Pd2AuGaSn (space group P3m1) / optB88-vdW / volume: 19.1 Å³/atom